DFT results

the study of adsorption in BEEF-vdW (on RPBE's structures) gives Ir2Pt4Rh(0001) (R-3m, rhombohedral) (slab: large) a Bayesian error estimate for the OH adsorption energy (BEEF-vdW) of 0.12 eV, a Bayesian error estimate for the OOH adsorption energy (BEEF-vdW) of 0.26 eV and a σ_BEEF-vdW(ΔE_ads(OH) − ΔE_ads(OOH)) of 0.17 eV.